Task: estimate the r²SCAN result for Ir₂Nb₃Rh₃ (No. 47).
Answer: calculated E_g (with SOC) 0.00 eV

Q: What does r²SCAN give for FeIrPdRh (No. 99)?
A: The calculated E_g (with SOC) is 0.00 eV.

Task: estimate the r²SCAN result for SrMg2Ir4Si4 (I-42m).
Answer: calculated E_g (with SOC) 0.00 eV

Q: What does HSE06 give for BiNi₂Te₃ (No. 12)?
A: The calculated E_g (with SOC) is 0.00 eV.

Task: estimate the r²SCAN result for IrTiV₂ (No. 40).
Answer: calculated E_g (with SOC) 0.00 eV

Task: estimate the r²SCAN result for Nb₂Pt₆Rh (No. 12).
Answer: calculated E_g (with SOC) 0.00 eV